Calculated properties

Within PET-MAD-S 1.6+D3(BJ) (machine-learned potential), tetragonal zinc aluminum selenide (space group I-42m) (+2% (110) biaxial strain, out-of-plane dimension fixed) is found to have a min. optical phonon freq. at Γ (imag. as negative) of 91.94 cm^-1.
monoclinic Y4Te3S4 (space group C2/m) was studied in HISS, where its computed minimum direct band gap equals 2.405 eV.
rhombohedral Ga2In2As3Sb (space group R3m) was studied in r2SCAN+D3(BJ), where its density of states within about 0.2 eV of the Fermi energy equals 0.027 states/eV per atom.
monoclinic GaInB3P5 (space group Cm) was studied in MACE-MPA-0 (machine-learned potential) (remark: without LO-TO splitting), where its top zone-centre optical mode equals 484 cm^-1.